MgBr₂/Bi₂Te₂S vdW heterojunction; HSE06 with r²SCAN's spin-orbit shift; calculated upper sheet's gap 5.90 eV
MgI₂/PbBi₂Te₄ vdW heterojunction; HSE06 with r²SCAN's spin-orbit shift; calculated upper sheet's gap 4.25 eV
BiTeCl/Bi₂Te₂Se vdW heterojunction; HSE06 with r²SCAN's spin-orbit shift; calculated upper sheet's gap 1.54 eV
WSi2N4 on Bi2Te2Se; HSE06 with r²SCAN's spin-orbit shift; calculated upper sheet's gap 2.73 eV
SnSe/GeBi₂Te₄ vdW heterojunction; HSE06 with r²SCAN's spin-orbit shift (remark: unreliable, as it has next to no gap); calculated upper sheet's gap 1.51 eV
BiTeI/Bi₂Te₃ vdW heterojunction; HSE06 with r²SCAN's spin-orbit shift; calculated upper sheet's gap 1.17 eV
YOI/Bi₂Te₂S vdW heterojunction; HSE06 with r²SCAN's spin-orbit shift; calculated upper sheet's gap 4.44 eV
GaS/Bi₂Te₃ vdW heterojunction; HSE06 with r²SCAN's spin-orbit shift; calculated upper sheet's gap 3.30 eV
HfNI/PbBi₂Te₄ vdW heterojunction; HSE06 with r²SCAN's spin-orbit shift; calculated upper sheet's gap 1.37 eV
SnS on GeBi2Te4; HSE06 with r²SCAN's spin-orbit shift; calculated upper sheet's gap 2.13 eV
GeH/Bi₂Te₃ vdW heterojunction; HSE06 with r²SCAN's spin-orbit shift; calculated upper sheet's gap 1.95 eV
CaI₂/Bi₂Te₂Se vdW heterojunction; HSE06 with r²SCAN's spin-orbit shift; calculated upper sheet's gap 4.65 eV